Li2CuFeO4 [I-4m2] was studied in r2SCAN, where its ΔEf equals -1.58 eV per atom.